Calculations on Cl-precovered Mo(110) (5.3 Cl per nm²) with adsorbed Al(CH3)3 (cell cross-section 1.12 nm^2) with rev-vdW-DF2 (remark: an adsorbed state may be short-lived) yield an adsorbate-induced work function change of -0.39 eV and a highest harmonic wavenumber of the adsorbate of 3009 cm^-1.

With rev-vdW-DF2, we obtain for AlCl3 adsorbed on Al-terminated θ-CuAl2(001) precovered with 2.2 hfac per nm² (1.83 nm² cell, hfac: hexafluoroacetylacetonate) (remark: the layer rearranges into a lower form than its reference; the search may have missed a lower arrangement of the layer) an adsorbate-induced work function change of 0.18 eV and a highest harmonic wavenumber of the adsorbate of 515 cm^-1.

With r2SCAN+rVV10, we obtain for adsorbed F2 on bare Al(111) (coverage 0.91 per nm², reacted: split into 2 × F (on Al), 1 F-F bond opened) a work function shift upon adsorption of 0.78 eV.

Calculations on CH3CN* on Al/Co-terminated CoAl(110) precovered with 14.3 Al*/nm² (cell cross-section 0.91 nm^2) with rev-vdW-DF2 yield an adsorbate-induced work function change of -0.30 eV and a highest harmonic wavenumber of the adsorbate of 3000 cm^-1.